Relaxed structures from a DFT study of Cd on Zn's site at the Te core of the 30° Shockley partial in ZnTe (F-43m)

They can include metastable forms and reference structures, such as a clean host or a free molecule. Learned potentials proposed many of the starting structures, and made any amorphous part.

The defect in the dipole's cell (CdTe288Zn287, charge +2), relaxed in r2SCAN:
576
Lattice="23.1802 -21.2111 1.0321 21.8721 21.2111 -1.1864 0 0 17.2967" pbc="T T T"
Zn 14.392 10.992 -0.459
Zn 29.389 11.07 -0.518
Te 29.392 13.7 -0.477
Te 16.927 6.589 -0.398
Zn 19.426 7.476 -0.354
Zn 26.924 7.528 -0.407
Te 19.414 10.126 -0.383
Te 26.908 10.164 -0.425
Zn 21.911 11.02 -0.375
Te 14.421 13.658 -0.447
Zn 16.935 14.529 -0.366
Zn 24.427 14.57 -0.378
Zn 24.511 3.98 -0.262
Te 24.448 6.621 -0.347
Te 21.931 13.668 -0.349
Te 24.483 17.217 -0.3
Zn 19.512 18.086 -0.26
Te 27.248 -0.447 -0.051
Zn 22.216 0.44 -0.051
Zn 29.679 0.51 -0.067
Te 19.739 -0.45 -0.015
Zn 14.795 0.39 0.022
Te 24.948 -3.972 0.127
Zn 19.901 -3.091 0.137
Te 17.418 -3.973 0.225
Zn 27.439 -3.097 0.152
Zn 17.486 -6.615 0.287
Te 32.588 -3.913 0.277
Te 14.996 -7.489 0.422
Zn 32.569 -6.606 0.366
Zn 12.501 -3.108 0.408
Zn 10.012 -6.634 0.601
Zn 35.128 -3.143 0.649
Te 10.017 -4.006 0.68
Te 40.174 -4.024 0.745
Zn 5.111 -3.085 0.828
Te 35.365 -0.454 0.946
Te 42.828 -0.467 0.907
Cd 10.308 0.452 0.93
Te 5.267 -0.431 0.965
Zn 40.365 0.445 0.96
Zn 2.786 0.461 1.036
Te 40.552 3.087 1.179
Zn 5.492 3.999 1.245
Zn 35.691 4.096 1.333
Te 10.579 3.216 1.383
Te 35.675 6.706 1.41
Zn 8.08 7.514 1.42
Zn 33.175 0.733 1.542
Te 33.181 3.291 1.599
Zn 30.653 7.588 1.615
Te 30.651 10.21 1.629
Zn 13.151 3.905 1.651
Te 13.142 6.573 1.653
Te 28.192 6.654 1.749
Zn 15.65 7.454 1.749
Te 15.65 10.114 1.716
Zn 25.652 11.04 1.744
Zn 28.155 14.58 1.703
Zn 28.228 4.024 1.824
Te 20.691 6.599 1.82
Zn 23.181 7.496 1.812
Te 23.163 10.14 1.786
Zn 18.155 10.997 1.775
Te 18.181 13.653 1.797
Te 25.665 13.683 1.776
Zn 20.685 14.545 1.818
Te 18.265 3.061 1.876
Te 25.782 3.091 1.907
Zn 20.758 3.953 1.906
Te 20.744 17.196 1.893
Zn 23.247 18.106 1.873
Te 23.516 -0.453 2.107
Te 30.975 -0.437 2.121
Zn 18.455 0.425 2.14
Zn 25.977 0.455 2.088
Te 26.152 -18.1 2.266
Zn 21.181 -17.214 2.306
Te 21.187 -3.982 2.291
Te 28.74 -3.96 2.337
Zn 23.671 -3.097 2.273
Te 15.968 -0.469 2.27
Te 21.25 -14.57 2.388
Te 28.744 -14.561 2.377
Zn 23.75 -13.676 2.361
Te 23.776 -11.027 2.393
Zn 18.79 -10.149 2.442
Zn 26.277 -10.146 2.402
Te 18.762 -7.511 2.428
Te 26.274 -7.491 2.378
Zn 21.251 -6.627 2.373
Zn 28.776 -6.624 2.422
Zn 16.168 -3.106 2.396
Zn 31.249 -3.115 2.388
Zn 16.309 -13.662 2.481
Te 16.298 -11.035 2.523
Te 31.293 -11.034 2.476
Zn 33.807 -10.181 2.594
Te 33.827 -7.502 2.553
Zn 13.737 -6.595 2.602
Te 13.675 -3.943 2.634
Zn 11.281 -10.143 2.692
Te 11.262 -7.513 2.745
Zn 36.349 -6.672 2.741
Te 36.4 -4.001 2.814
Zn 8.826 -3.145 2.898
Zn 38.937 -3.135 2.91
Te 6.32 -3.99 2.979
Te 39.096 -0.472 3.104
Zn 36.667 0.501 3.131
Zn 44.085 0.451 3.075
Te 8.952 -0.496 3.185
Te 1.504 -0.448 3.172
Zn 6.495 0.472 3.16
Te 6.741 3.115 3.416
Zn 39.354 4.004 3.355
Te 36.848 3.121 3.466
Zn 9.263 4.015 3.523
Te 9.324 6.658 3.614
Zn 34.426 7.571 3.594
Te 11.88 10.132 3.747
Zn 31.886 4.129 3.78
Te 31.921 6.733 3.76
Zn 11.86 7.461 3.786
Zn 29.387 11.059 3.807
Te 14.437 2.988 3.919
Te 16.911 6.562 3.931
Zn 26.925 7.525 3.916
Te 19.406 10.114 3.942
Te 26.905 10.161 3.899
Zn 14.392 10.995 3.867
Zn 21.904 11.011 3.95
Te 14.42 13.66 3.879
Te 29.385 13.689 3.854
Zn 24.42 14.563 3.947
Te 29.489 3.126 3.991
Zn 16.959 3.904 4.01
Te 24.449 6.621 3.976
Zn 19.414 7.46 3.973
Te 21.925 13.662 3.975
Zn 16.934 14.53 3.959
Te 24.468 17.211 4.024
Te 22.049 3.078 4.079
Zn 24.519 3.982 4.058
Zn 19.509 18.087 4.062
Te 19.803 -0.467 4.269
Te 27.248 -0.448 4.271
Zn 22.265 0.441 4.251
Zn 29.678 0.508 4.256
Zn 24.909 -17.207 4.432
Te 24.95 -3.973 4.448
Te 22.401 -18.112 4.457
Te 24.989 -14.559 4.517
Zn 27.497 -13.673 4.538
Te 22.511 -7.503 4.536
Zn 25.005 -6.625 4.531
Te 17.463 -4.014 4.524
Zn 19.937 -3.109 4.45
Zn 27.441 -3.098 4.475
Zn 14.814 0.42 4.506
Te 17.523 -14.572 4.627
Zn 20.021 -13.68 4.559
Te 20.031 -11.037 4.595
Te 27.533 -11.018 4.569
Zn 22.527 -10.151 4.557
Zn 30.042 -10.146 4.63
Te 30.057 -7.478 4.6
Zn 17.514 -6.655 4.6
Te 32.588 -3.912 4.601
Zn 15.045 -10.183 4.694
Te 15.03 -7.555 4.697
Zn 32.568 -6.605 4.691
Te 12.538 -11.018 4.832
Zn 10.015 -6.693 4.941
Zn 12.488 -3.253 4.918
Zn 35.128 -3.143 4.973
Te 10.002 -4.061 5.051
Te 40.172 -4.023 5.068
Zn 5.089 -3.089 5.157
Te 42.826 -0.466 5.224
Te 35.366 -0.454 5.27
Te 5.192 -0.433 5.282
Zn 40.363 0.444 5.281
Zn 2.726 0.471 5.349
Zn 10.047 0.49 5.377
Te 40.549 3.087 5.502
Te 12.45 -0.635 5.623
Zn 5.477 4.005 5.577
Te 10.53 3.083 5.69
Zn 35.691 4.093 5.656
Te 35.676 6.702 5.733
Zn 8.069 7.524 5.772
Zn 33.175 0.731 5.865
Te 33.181 3.289 5.922
Zn 30.651 7.576 5.94
Zn 13.116 3.866 6.008
Te 13.115 6.537 5.977
Te 15.64 10.096 6.039
Te 30.646 10.196 5.954
Zn 28.146 14.571 6.033
Zn 28.228 4.02 6.148
Te 20.698 6.605 6.144
Te 28.189 6.65 6.074
Zn 15.631 7.432 6.074
Zn 23.187 7.498 6.136
Te 23.163 10.141 6.111
Zn 18.146 10.987 6.099
Zn 25.652 11.037 6.069
Te 18.175 13.645 6.12
Te 25.658 13.679 6.101
Zn 20.678 14.54 6.142
Te 18.294 3.061 6.196
Te 25.783 3.09 6.231
Zn 20.781 3.964 6.225
Te 20.734 17.192 6.216
Zn 23.236 18.106 6.198
Te 23.521 -0.451 6.435
Te 30.975 -0.438 6.445
Zn 18.639 0.442 6.439
Zn 25.982 0.454 6.414
Te 16.207 -0.521 6.547
Te 26.137 -18.095 6.593
Zn 21.178 -17.213 6.629
Te 21.199 -3.986 6.618
Zn 23.68 -3.096 6.597
Te 21.247 -14.569 6.712
Te 28.736 -14.556 6.704
Zn 23.748 -13.676 6.684
Te 23.774 -11.027 6.718
Zn 26.275 -10.146 6.727
Te 26.273 -7.491 6.703
Zn 21.258 -6.631 6.698
Zn 28.775 -6.624 6.748
Te 28.739 -3.959 6.662
Zn 16.255 -3.175 6.711
Zn 31.249 -3.115 6.713
Zn 16.311 -13.669 6.805
Te 16.298 -11.044 6.847
Te 31.288 -11.028 6.811
Zn 18.792 -10.159 6.767
Te 18.77 -7.52 6.757
Zn 33.804 -10.181 6.924
Te 33.825 -7.502 6.879
Zn 13.8 -6.816 6.907
Te 13.832 -4.199 6.931
Zn 11.277 -10.179 7.021
Te 11.274 -7.556 7.078
Zn 36.347 -6.672 7.067
Te 36.399 -4.001 7.139
Zn 8.781 -3.133 7.232
Zn 38.935 -3.135 7.234
Te 6.292 -4 7.304
Te 8.772 -0.473 7.434
Te 39.095 -0.472 7.428
Zn 44.067 0.452 7.401
Te 1.481 -0.448 7.499
Zn 6.342 0.497 7.487
Zn 36.666 0.5 7.456
Te 6.714 3.119 7.748
Zn 39.353 4.003 7.68
Te 36.846 3.12 7.792
Zn 9.269 3.954 7.857
Te 9.324 6.61 7.937
Zn 34.427 7.561 7.921
Zn 31.887 4.125 8.106
Te 31.922 6.729 8.086
Zn 11.853 7.441 8.118
Te 11.875 10.116 8.071
Zn 29.391 11.062 8.132
Te 14.495 3.007 8.22
Zn 26.928 7.528 8.241
Te 26.908 10.163 8.223
Zn 14.386 10.985 8.191
Te 14.417 13.652 8.202
Te 29.394 13.693 8.175
Te 29.489 3.125 8.317
Zn 16.998 3.929 8.331
Te 16.922 6.578 8.251
Te 24.453 6.624 8.301
Zn 19.424 7.47 8.297
Te 19.408 10.12 8.266
Zn 21.905 11.014 8.275
Te 21.921 13.662 8.299
Zn 16.93 14.525 8.282
Zn 24.415 14.561 8.274
Te 24.455 17.207 8.348
Te 22.056 3.081 8.405
Zn 24.525 3.985 8.384
Zn 19.503 18.085 8.388
Te 12.526 -0.67 8.55
Te 19.834 -0.464 8.626
Te 27.25 -0.447 8.598
Zn 22.29 0.447 8.593
Zn 29.68 0.508 8.581
Zn 14.961 0.422 8.656
Te 22.392 -18.111 8.784
Zn 24.899 -17.202 8.763
Te 24.982 -14.555 8.845
Te 24.951 -3.972 8.776
Zn 19.961 -3.108 8.782
Zn 27.441 -3.097 8.8
Zn 20.019 -13.681 8.886
Zn 27.49 -13.672 8.867
Te 20.03 -11.038 8.924
Te 27.529 -11.016 8.896
Zn 22.525 -10.151 8.882
Te 22.511 -7.503 8.865
Te 30.054 -7.476 8.929
Zn 17.527 -6.663 8.932
Zn 25.005 -6.623 8.857
Te 17.494 -4.022 8.875
Te 32.586 -3.912 8.927
Te 17.522 -14.574 8.954
Zn 15.059 -10.218 9.04
Zn 30.037 -10.143 8.964
Zn 32.567 -6.605 9.018
Te 15.058 -7.598 9.063
Zn 12.545 -3.318 9.052
Te 12.543 -11.031 9.162
Zn 10.021 -6.671 9.259
Te 10.028 -4.036 9.343
Zn 35.127 -3.142 9.299
Te 40.167 -4.027 9.392
Zn 5.073 -3.095 9.488
Zn 10.109 0.44 9.537
Te 35.367 -0.454 9.597
Te 42.817 -0.467 9.552
Te 5.14 -0.442 9.623
Zn 40.357 0.446 9.608
Zn 2.689 0.473 9.685
Te 40.545 3.089 9.831
Zn 5.47 4.006 9.917
Te 10.591 3.02 9.997
Zn 35.691 4.091 9.984
Te 35.676 6.699 10.063
Zn 8.076 7.499 10.095
Zn 33.176 0.73 10.195
Te 33.181 3.288 10.25
Zn 13.169 3.837 10.339
Te 13.124 6.52 10.296
Zn 30.654 7.583 10.264
Te 30.652 10.203 10.278
Te 28.192 6.653 10.398
Zn 15.632 7.43 10.399
Te 15.639 10.095 10.362
Te 23.164 10.143 10.434
Zn 18.145 10.987 10.424
Zn 25.653 11.04 10.393
Te 18.173 13.644 10.445
Te 25.662 13.681 10.422
Zn 28.152 14.579 10.354
Te 18.293 3.065 10.521
Zn 20.779 3.962 10.55
Zn 28.23 4.023 10.473
Te 20.699 6.606 10.467
Zn 23.188 7.499 10.46
Zn 20.676 14.539 10.467
Te 20.729 17.191 10.541
Zn 23.23 18.103 10.526
Te 25.786 3.093 10.557
Zn 25.991 0.458 10.745
Te 16.104 -0.485 10.846
Te 23.533 -0.45 10.773
Te 30.973 -0.437 10.773
Zn 18.555 0.432 10.753
Te 26.128 -18.095 10.92
Zn 23.684 -3.095 10.928
Zn 21.173 -17.21 10.957
Te 21.243 -14.567 11.041
Te 28.733 -14.556 11.031
Zn 23.743 -13.672 11.013
Te 23.77 -11.024 11.046
Te 26.269 -7.488 11.03
Zn 21.26 -6.629 11.029
Te 21.204 -3.984 10.957
Te 28.736 -3.955 10.99
Zn 16.213 -3.134 11.011
Zn 31.247 -3.114 11.038
Zn 16.315 -13.68 11.139
Te 31.291 -11.046 11.132
Zn 18.794 -10.157 11.099
Zn 26.271 -10.143 11.054
Te 18.774 -7.519 11.095
Zn 28.771 -6.62 11.074
Te 16.307 -11.057 11.193
Zn 33.803 -10.188 11.247
Te 33.825 -7.508 11.202
Zn 13.788 -6.714 11.212
Te 13.775 -4.095 11.211
Zn 11.282 -10.161 11.34
Te 11.28 -7.536 11.393
Zn 36.347 -6.676 11.39
Te 36.399 -4.004 11.463
Zn 8.803 -3.1 11.539
Te 6.311 -3.995 11.616
Zn 38.935 -3.137 11.56
Te 8.852 -0.46 11.664
Zn 44.055 0.452 11.732
Te 1.463 -0.452 11.834
Te 39.098 -0.474 11.757
Zn 6.414 0.47 11.768
Zn 36.669 0.5 11.784
Zn 39.353 4.006 12.012
Te 6.736 3.103 12.062
Te 36.848 3.121 12.12
Zn 9.306 3.903 12.171
Te 9.338 6.578 12.25
Zn 34.426 7.574 12.246
Zn 31.886 4.13 12.431
Te 31.922 6.734 12.411
Zn 11.859 7.433 12.434
Te 11.877 10.11 12.392
Te 26.909 10.164 12.547
Zn 14.386 10.985 12.514
Zn 29.39 11.068 12.453
Te 14.418 13.652 12.526
Te 29.397 13.697 12.495
Te 12.42 -0.623 12.61
Te 14.498 3.008 12.557
Te 29.489 3.127 12.643
Te 16.925 6.582 12.575
Te 24.453 6.624 12.625
Zn 19.424 7.473 12.62
Zn 26.928 7.529 12.565
Te 19.41 10.123 12.589
Zn 21.907 11.016 12.598
Te 21.924 13.664 12.622
Zn 16.931 14.526 12.608
Zn 24.419 14.564 12.595
Te 22.051 3.082 12.73
Zn 16.987 3.93 12.656
Zn 24.521 3.984 12.708
Te 24.465 17.209 12.668
Zn 19.508 18.085 12.717
Te 19.801 -0.458 12.933
Te 27.246 -0.445 12.932
Zn 22.262 0.445 12.911
Zn 29.678 0.51 12.911
Zn 14.768 0.374 12.995
Te 22.39 -18.112 13.108
Zn 24.896 -17.202 13.089
Te 24.948 -3.969 13.109
Zn 19.929 -3.1 13.104
Zn 27.439 -3.095 13.129
Te 24.982 -14.555 13.169
Zn 20.018 -13.676 13.217
Zn 27.489 -13.671 13.192
Te 27.53 -11.016 13.218
Zn 22.524 -10.147 13.213
Te 22.508 -7.499 13.198
Te 30.055 -7.477 13.248
Zn 25.002 -6.621 13.186
Te 17.456 -3.994 13.187
Te 32.587 -3.913 13.25
Te 17.522 -14.571 13.293
Te 20.028 -11.033 13.259
Zn 30.039 -10.144 13.278
Zn 17.509 -6.634 13.253
Zn 32.568 -6.606 13.339
Zn 15.049 -10.181 13.359
Te 15.036 -7.558 13.368
Zn 12.506 -3.108 13.376
Te 12.539 -11.016 13.487
Zn 10.024 -6.654 13.573
Te 10.032 -4.031 13.65
Zn 35.127 -3.143 13.622
Te 40.171 -4.026 13.719
Zn 5.087 -3.092 13.798
Zn 10.323 0.368 13.845
Te 35.366 -0.454 13.92
Te 42.826 -0.468 13.89
Te 5.167 -0.44 13.913
Zn 40.364 0.442 13.939
Zn 2.715 0.47 13.996
Te 40.55 3.084 14.156
Zn 5.487 3.999 14.226
Te 10.598 3.009 14.337
Zn 35.692 4.099 14.308
Te 35.676 6.71 14.387
Zn 8.08 7.507 14.39
Zn 33.178 0.735 14.518
Te 33.183 3.293 14.573
Zn 13.146 3.852 14.648
Te 13.129 6.534 14.621
Zn 30.651 7.586 14.588
Te 30.649 10.207 14.602
Te 28.19 6.653 14.723
Zn 15.635 7.438 14.72
Te 15.644 10.103 14.686
Zn 18.149 10.992 14.748
Zn 25.654 11.039 14.716
Te 25.661 13.68 14.745
Zn 28.15 14.577 14.672
Te 18.288 3.069 14.845
Zn 28.225 4.022 14.798
Te 20.7 6.608 14.79
Zn 23.187 7.5 14.784
Te 23.165 10.143 14.758
Te 18.179 13.649 14.769
Zn 20.684 14.544 14.791
Zn 23.25 18.107 14.849
Te 25.779 3.092 14.883
Zn 20.77 3.964 14.874
Te 20.745 17.195 14.867
Te 16.081 -0.467 15.149
Te 23.5 -0.447 15.102
Te 30.978 -0.436 15.097
Zn 18.528 0.43 15.065
Zn 25.965 0.455 15.072
Te 26.141 -18.096 15.237
Zn 21.178 -17.213 15.284
Te 28.74 -14.56 15.348
Zn 23.748 -13.675 15.339
Te 21.177 -3.973 15.283
Te 28.74 -3.958 15.313
Zn 16.173 -3.107 15.335
Zn 23.663 -3.092 15.253
Te 21.248 -14.57 15.365
Te 23.775 -11.027 15.369
Te 31.292 -11.04 15.445
Zn 18.783 -10.138 15.424
Zn 26.276 -10.145 15.377
Te 18.752 -7.498 15.422
Te 26.274 -7.49 15.353
Zn 21.243 -6.618 15.355
Zn 28.775 -6.622 15.396
Zn 31.25 -3.114 15.362
Zn 16.307 -13.647 15.467
Te 16.289 -11.018 15.523
Te 33.827 -7.507 15.524
Zn 13.774 -6.675 15.523
Te 13.736 -4.064 15.509
Zn 33.806 -10.186 15.565
Zn 11.276 -10.144 15.665
Te 11.271 -7.52 15.718
Zn 36.348 -6.675 15.713
Te 36.399 -4.003 15.787
Zn 8.798 -3.112 15.826
Te 6.307 -4 15.937
Zn 38.936 -3.137 15.884
Te 8.862 -0.484 15.886
Te 39.094 -0.474 16.082
Zn 44.091 0.448 16.061
Zn 6.446 0.468 16.055
Zn 36.667 0.502 16.106
Te 1.512 -0.448 16.167
Zn 39.354 4.005 16.331
Te 6.745 3.106 16.38
Te 36.848 3.122 16.441
Zn 9.294 3.962 16.45
Te 9.333 6.624 16.56
Zn 34.427 7.583 16.569
Te 31.923 6.739 16.734
Te 11.881 10.125 16.716
Zn 31.887 4.134 16.754
Zn 11.863 7.452 16.751
Te 14.49 3.019 16.879
Te 12.49 -0.645 16.992
Te 29.49 3.128 16.965
Zn 16.975 3.938 16.974
Te 22.038 3.079 17.057
Te 22.403 -18.114 17.432
Zn 24.91 -17.208 17.409
Te 24.99 -14.56 17.492
Zn 20.02 -13.677 17.535
Zn 27.499 -13.676 17.512
Te 27.534 -11.02 17.541
Zn 22.526 -10.148 17.532
Te 22.51 -7.501 17.512
Zn 25.004 -6.623 17.505
Te 17.524 -14.571 17.604
Te 20.031 -11.034 17.571
Zn 30.043 -10.147 17.598
Te 30.058 -7.479 17.571
Zn 15.032 -10.126 17.695
Te 12.537 -11.005 17.808
